| Compound | Symmetry | System | Functional | Result |
|---|---|---|---|---|
| niningerite (MgS) | - | biaxially strained by +2% in the (001) plane | GLLB-SC | hole mass (harmonic mean over directions) 0.579 m_e |
| VTiSi2 | No. 65 | - | LAK | density of states within about 0.2 eV of the Fermi level 0.568 states/eV per atom |